amorphous HfO2 with 6.7 OH per nm², reaction AlMe2(OiPr) → AlMe(OiPr)* + Me* (AlMe2(OiPr) = isopropoxodimethylaluminium), 1.19 nm² cell by r²SCAN+rVV10 (remark: one patch of a glass that a learned potential made) -> d(Al–O) of the new bond in the product 1.77 Å, d(C–Hf) of the new bond in the product 2.30 Å